DFT results

HSE06 on r2SCAN+rVV10 geometries predicts that MoSe2 (4 ML, layer sequence AbA BcB CbC AcA) (site letters run upward through the stack, cations lowercase and anions uppercase) (remark: not checked against measurements) has a layer-projected weight of the conduction band minimum (CBM) on layer 1 from the bottom of 16 %, a layer-projected weight of the conduction band minimum (CBM) on layer 2 from the bottom of 34 %, a layer-projected weight of the conduction band minimum (CBM) on layer 3 from the bottom of 34 % and a layer-projected weight of the conduction band minimum (CBM) on layer 4 from the bottom of 16 %.
ωB97M-V/SMD//B3LYP-D4 gives aqueous-phase Si–H scission of SiF3-H by the OH⁻ ion (associative attack at 1 molar etchant, with 3 more water molecules included explicitly) (remark: this method missed its lab check) an electronic energy of the pre-reaction complex with respect to the separated reactants of -18.7 kJ/mol, an electronic energy of INT (adduct) relative to infinitely separated reactants of -146.3 kJ/mol, an electronic energy of the second transition state relative to the separated reactants (Si-O forms, Si-H breaks and 3 H transfers) of -49.1 kJ/mol and an electronic energy of the exit-channel complex relative to the separated-reactant asymptote of -213.5 kJ/mol.
PBE0-D3(BJ)//ωB97X-D3(BJ) gives the dissociative attachment process e + C2H3 → H⁻ + C2H2 in the gas phase (parent molecule: vinyl radical) (remark: not checked against measurements) a 0 K thermochemical threshold energy of 1.13 eV.
r2SCAN on r2SCAN+rVV10 geometries predicts that a surface O atom (bonded to Si, and to Si of the adsorbate; level with the adsorbate-free surface's top heavy atom) beside the adsorbed product of the step O-H* + SiMe3(NC4H8) → O-SiMe2(NC4H8)* + CH4 on (101) face of alpha-cristobalite SiO2 carrying 4.9 hydroxyls per square nanometre as single silanols (coverage 0.61 × 10¹⁴ cm⁻²) (remark: the product may have lower forms) has a Bader effective charge of oxygen in the ground state of -1.63 e and a Bader charge of O with the core hole (hole charge included) of -0.91 e.
r2SCAN+rVV10 predicts that HfO2 in the non-polar Pbcn phase with V substituting on 12.5% of cation sites and cation vacancies on 3.12% of cation sites compensating the charge (zero stress, one Hf27V4O64 special quasirandom structure (SQS)) has an average Bader charge per V atom of 2.36 e, an average Bader charge per Hf atom of 2.73 e and an average Bader charge per O atom of -1.30 e.
HSE06 on r2SCAN geometries predicts that an O atom (bonded to 2 Ga and 1 Zn at 1.83 to 2.02 Å) in amorphous GaZnO_x (Ga/Zn = 2/1) (sample 1, generated by quenching, no defect introduced) (remark: such values missed their lab check; a learned potential made the glass) has a ¹⁷O NMR quadrupolar coupling parameter C_Q of 6.34 MHz.
r²SCAN predicts that an excess Al atom in borophosphosilicate glass with B/Si = 3/14 and P/Si = 2/14 (charge state +3, ground-state site in each structural model, averaged over models) (remark: the glass is a bond-switching model) has a net Bader charge of Al of 2.62 e and a total spin moment M_tot of 0 Bohr magnetons.
dielectric-dependent range-separated hybrid r2SCAN gives OH on S's site in free-standing monolayer 1T-ZrS2 (remark: a shallow level, mostly set by the cell's size; depends on the cell's size; such values missed their lab check) an ε(+/0) − Ev of 2.23 eV, an Ec − ε(+/0) of 0.63 eV and an ε(+1/0) vs. vacuum of -5.28 eV.
transition-state theory on r2SCAN+rVV10 gives the reaction PH3 → PH2* + H* (opening one of the surface's Si-Si bonds) on hydrogen-terminated silicon (110) surface with one H atom on each topmost Si (1.25 nm² surface unit cell, gas-phase pressure of 10 Pa) (remark: this method missed its lab check on sticking probabilities; the product can fall back, so it assumes a further step that takes 1 s) a base-10 logarithm of the per-site net rate in s⁻¹ at 150 °C, assuming no competing reactions of -19.4, a base-10 logarithm of the per-site net rate in s⁻¹ at 250 °C, assuming no competing reactions of -15.3, a base-10 logarithm of the per-site net rate in s⁻¹ at 350 °C, assuming no competing reactions of -13.6 and a base-10 logarithm of the per-site net rate in s⁻¹ at 450 °C, assuming no competing reactions of -13.1.
GGA-PBEsol predicts that half-Heusler NiZnSb (remark: not checked against measurements) has an electron-phonon coupling strength λ of 0.307, a transport e-ph coupling strength λtr of 0.306 and a logarithmically averaged phonon energy ħω_log of 14.1 meV.
B3LYP-D4/C-PCM predicts that the first intermediate formed when HF2⁻ cleaves the Si-N bond of Si(OH)3-NHSiH3 (a silicon nitride model cluster) in water (3 further explicit waters, etchant at 1 mol/L, associative path; at this point: adduct) has a Si–N(leaving group) distance of 1.755 Å, an interatomic distance between Si and F in the new bond of 1.746 Å and a bond angle between the newly attached and departing groups of 88 °.
scalar-relativistic r2SCAN gives the Ga–Ir pair (neutral atoms, isolated) (pair potential normalized to the Coulomb repulsion of the bare nuclei, lowest electronic state obtained) (remark: not checked against measurements; lacks spin-orbit coupling, which matters here) a φ(r = 1 Å) of 0.00513, a φ(r = 1.1 Å) of 0.00352, a φ(r = 1.2 Å) of 0.00240, a φ(r = 1.3 Å) of 0.00161, a φ(r = 1.4 Å) of 0.00105 and a φ(r = 1.5 Å) of 0.000655.
r²SCAN gives an In atom (neighbours O at 2.12, 2.13, 2.15, 2.19, 2.29 and 2.37 Å; nearest metal Ga at 3.08 Å; 3.29 Å from the defect) at interstitial H (charge 0; as H on metal; nearest metals Zn at 1.7 Å, Zn at 2.0 Å, Ga at 2.7 Å, Zn at 2.9 Å and In at 3.2 Å) in glassy InGaZnO4 (remark: a learned potential made the glass; this form is never the stable one in HSE06) a s-like net spin within the atom's PAW radius of -0.001 electrons, a p-electron spin moment of the atom within its PAW sphere of -0.001 electrons and a l = 2 spin population in the atom's PAW augmentation sphere of 0.000 electrons.
r2SCAN+rVV10 predicts that an O atom (in O2; bonded to O, and to Si of the surface) of reacted O3 (split into O (on Si) and O2 (on Ge and Si)) on Si0.5Ge0.5(100)-(2×1), with one H on each dimer atom (coverage 0.82 per nm²) (remark: one random arrangement of the alloy; other products may be lower) has a bond distance R(O–O) of 1.46 Å, a r(O_ads–Si_surf) of 1.67 Å and a height z (z = 0 at the top heavy atom of the adsorbate-free surface) of 0.7 Å.
r2SCAN-D4//ωB97X-D3(BJ) predicts that the reaction GeFBr(g) + e⁻ → GeF⁺(g) + Br⁻(g) + e⁻ (remark: not checked against measurements) has a 0 K thermochemical threshold energy of 8.02 eV.
PBE0-D3(BJ)//ωB97X-D3(BJ) gives the gas-phase dissociative ionization e⁻ + AcOtBu → tBu + OAc⁺ (rearranged) + 2 e⁻ (parent molecule: tert-butyl acetate) a 0 K thermochemical threshold energy of 11.31 eV.
transition-state theory on rev-vdW-DF2//r2SCAN+rVV10 predicts that the reaction MoO2Cl2 → MoOCl2* + O* at a full inhibitor layer of 1-hexyne (bound by BuCCH → C6H9* + ½ H2; 5.9 per nm²), less one molecule per cell, on clean Mo(110) surface (1.54 nm² surface unit cell, gas-phase pressure of 10 Pa) (remark: not checked against measurements; from a constrained structure, not a true saddle; other bonds change too; the top may be a constrained point on the way into the layer; with estimated vibrations) has a base-10 logarithm of the per-site net rate in s⁻¹ at 250 °C, assuming no competing reactions of 0.0, a base-10 logarithm of the per-site net rate in s⁻¹ at 400 °C, assuming no competing reactions of -0.1 and a base-10 logarithm of the per-site net rate in s⁻¹ at 550 °C, assuming no competing reactions of -0.1.
LDA on r2SCAN+rVV10 geometries gives a proton bound to O at the head-to-tail 90° domain wall on (011) in polar orthorhombic (Pca21) HfO2 (a twin that exchanges b and c, by the operation (a,c,b), charge +1, defect at (0.25, 0.75, 0.75) of the non-polar parent's cell, 3-fold O site, one defect per 74 Å² of wall) (remark: not checked against measurements; the periodic cell distorts the wall's potential step; the wall slides freely from some places; the wall is held partway through a step, so it depends on the defects' spacing; uncorrected for its images' field, which can attract the wall) a defect–domain-wall binding energy (positive = attractive) of 0.339 eV.
HSE06 (partly with r2SCAN force constants) + T-matrix gives a substitutional niobium impurity in diamond (C) (q = -1, 2 unpaired spins) (remark: not checked against measurements; leaves out scattering by the defect's spin or reorientation; from a small supercell, whose images affect the defect strongly) a resonance frequency for phonon scattering of 4.9 THz.
transition-state theory on rev-vdW-DF2//r2SCAN+rVV10 predicts that the reaction O-H* + HfCl4 → O-HfCl3* + HCl at a full inhibitor layer of (dimethylamino)trimethylsilane (bound by SiMe3(NMe2) + H* → SiC3H9* + C2H7N; 2.0 per nm²), less one molecule per cell, on β-Si3N4(0001) surface terminated with 6.0 OH nm⁻² and 6.0 NH nm⁻² (1.50 nm² surface unit cell, gas-phase pressure of 10 Pa) (remark: not checked against measurements; from a constrained structure, not a true saddle; the slab has a lower form; with estimated vibrations) has a base-10 logarithm of the per-site net rate in s⁻¹ at 150 °C, assuming no competing reactions of -4.2, a base-10 logarithm of the per-site net rate in s⁻¹ at 250 °C, assuming no competing reactions of -0.9 and a base-10 logarithm of the per-site net rate in s⁻¹ at 350 °C, assuming no competing reactions of 0.1.
ωB97M-V/C-PCM//B3LYP-D4 gives water-induced Si–Si bond scission in the Si(SiH3)3-SiH3 cluster model of silicon in aqueous solution (neat H₂O, direct path not via an adduct, 3 added explicit H₂O) (remark: this method missed its lab check) a ΔG‡ at 25 °C (maximum rise in G from the reactants or any prior minimum) of 168.0 kJ/mol and a log10 of the reaction rate per bond in 1/s from the Eyring equation for pure water at 25 °C of -16.6.
r2SCAN+rVV10//rev-vdW-DF2 predicts that the reaction of adsorbed cyclo[C(CH2)CHCHCHCH] with adsorbed O to adsorbed cyclo[C(CH)CHCHCHCH] and OH on Rh(111) (remark: not checked against measurements; the slab's lower magnetic state isn't used) has a reaction energy at infinite separation of the adsorbed species of 0.73 eV.
rev-vdW-DF2//r2SCAN+rVV10 predicts that the reaction Mo(cht)(CO)3 → Mo(cht)(CO)2* + CO (Mo(cht)(CO)3 = tricarbonyl(cycloheptatriene)molybdenum) at a full inhibitor layer of acetylacetone (enol) (bound by Hacac + OH* → C5H7O2* + H2O; 3.6 per nm²) on OH-terminated amorphous Al2O3 (7.2 OH nm⁻²) (cell footprint 1.11 nm²) (remark: not checked against measurements; a surface atom is drawn up, over an unknown barrier; an unconfirmed saddle; one patch of a glass that a learned potential made; the slab has a lower form) has a saddle-point energy relative to the isolated reactants of 2.14 eV, an energy barrier with respect to the adsorbed state of 2.74 eV and an increase in TS energy caused by the inhibitor, relative to the uninhibited surface, each at its best site of 1.71 eV.
ωB97M-V//r2SCAN+rVV10 gives iPrOH adsorbed on bare monoclinic ZrO2(-111) (non-dissociative adsorption, θ = 0.75 nm⁻²) a binding energy to the surface (negative if bound) of -1.58 eV.